First-principles data

Crystal, Theory, Remark, Hole Schottky barrier [eV]
single-layer BiOCl supported on W (110), r2SCAN+rVV10 with HSE06 band edges, "the sheet didn't stay whole; this method failed a lab check: a barrier's change between two contacts, against spectra", 3.89